According to DFT-r2SCAN, the VMo2 (10-12) surface (space group #164) has a WF of 4.02 eV.

At the DFT-r2SCAN level, the (110) surface of LiPtAl2 (space group Fm-3m) shows a WF of 3.73 eV.